DFT results

bare bixbyite-type Y2O3(111), reaction YCl3(py)* + pyridine(g) → YCl3(py)2* (py = pyridine) at a top Y atom (originally bonded to 5 O), simulation cell with a 1.94 nm² cross-section parallel to the surface by rev-vdW-DF2//r2SCAN+rVV10 (remark: not checked against measurements; a state may be metastable) → ΔE of ligand uptake -0.49 eV
(01-12) GaF3 at the fivefold site, reaction Ga(N2H4)* + N2H4(g) → Ga(N2H4)2* at a top Ga atom (originally bonded to 5 F), simulation cell with a 2.01 nm² cross-section parallel to the surface by HSE06-D3(BJ)//r2SCAN+rVV10 (remark: not checked against measurements; a state may be metastable) → ΔE of ligand uptake -1.30 eV
GaN(0001) with F:Ga(top) = 3:4, reaction Ga* + F* + C2H6(g) → Ga(C2H5)* + HF(g) at a top Ga atom (originally bonded to 3 N and 3 F), simulation cell with a 1.40 nm² cross-section parallel to the surface by r2SCAN+rVV10 (remark: not checked against measurements; the polar slab has an unscreened field) → ΔE of ligand uptake 0.82 eV
ZnF2 (101), reaction ZnCl* + F* + SiCl4(g) → ZnCl2* + SiFCl3(g) at a top Zn atom (originally bonded to 5 F), simulation cell with a 1.32 nm² cross-section parallel to the surface by ωB97M-V//r2SCAN+rVV10 (remark: not checked against measurements; a state may be metastable) → ΔE of ligand uptake -0.81 eV
bare bixbyite-type In2O3(111), reaction In(OiPr)* + iPrOH(g) → In(OiPr)2* + H* (on O) at a top In atom (originally bonded to 5 O), simulation cell with a 1.78 nm² cross-section parallel to the surface by rev-vdW-DF2//r2SCAN+rVV10 (remark: not checked against measurements; a state may be metastable) → ΔE of ligand uptake -0.79 eV
(100) surface of β-ZrF4 with one ZrF4 unit added, reaction Zr* + F* + SiBr4(g) → ZrBr* + SiFBr3(g) at the added Zr atom (originally bonded to 6 F), simulation cell with a 1.54 nm² cross-section parallel to the surface by rev-vdW-DF2//r2SCAN+rVV10 (remark: not checked against measurements) → ΔE of ligand uptake -0.17 eV
surface-fluorinated α-Al2O3(0001), 10.2 F nm⁻², reaction Al* + F* + HI(g) → AlI* + HF(g) at a top Al atom (originally bonded to 3 F and 3 O), rebuilt surface geometry, in-plane cell area 1.37 nm² by ωB97M-V//r2SCAN+rVV10 (remark: not checked against measurements; the surface has many rebuilt forms, and lower ones may exist) → ΔE of ligand uptake -0.02 eV
fluorinated (-111) surface of monoclinic ZrO2 with 18.0 F atoms per nm², reaction Zr(dmae)* + F* + Hdmae(g) → Zr(dmae)2* + HF(g) (dmae = 2-dimethylaminoethoxide) at a top Zr atom (originally bonded to 6 F; already out on the surface, 6.4 Å from its lattice site), rebuilt surface geometry, in-plane cell area 1.33 nm² by HSE06-D3(BJ)//r2SCAN+rVV10 (remark: not checked against measurements; includes a rearrangement of the surface; the surface has many rebuilt forms, and lower ones may exist; the surface is metastable, as it has a lower form) → ΔE of ligand uptake -0.78 eV
amorphous SiO2 with 1.4 free OH per nm², reaction Si* + CH3SH(g) → Si(SCH3)* + H* (on O) at a top Si atom (originally bonded to 4 O), 1.45 nm² cell by HSE06-D3(BJ)//r2SCAN+rVV10 (remark: not checked against measurements; a state may be metastable; another Si also takes a fifth neighbour, which the equation doesn't show; one patch of a glass that a learned potential made; the site is in a strained three-membered ring; the surface is metastable, as it has a lower form) → ΔE of ligand uptake -1.46 eV
LaCl3 (10-10), reaction La* + Cl* + H2O(g) → La(OH)* + HCl(g) at a top La atom (originally bonded to 8 Cl), simulation cell with a 1.96 nm² cross-section parallel to the surface by rev-vdW-DF2//r2SCAN+rVV10 (remark: not checked against measurements) → ΔE of ligand uptake 0.33 eV
CuCl(110), reaction Cu* + Cl* + CH3SH(g) → Cu(SCH3)* + HCl(g) at a top Cu atom (originally bonded to 3 Cl), 1.60 nm² cell by RPBE//r2SCAN+rVV10 (remark: not checked against measurements; the whole slab distorted, so it may not be the real surface) → ΔE of ligand uptake -0.26 eV
HfF4 (-111), reaction Hf(C2H5)2* + F* + Zn(C2H5)2(g) → Hf(C2H5)3* + ZnF(C2H5)(g) at a top Hf atom (originally bonded to 6 F), simulation cell with a 1.78 nm² cross-section parallel to the surface by rev-vdW-DF2//r2SCAN+rVV10 (remark: not checked against measurements) → ΔE of ligand uptake 1.75 eV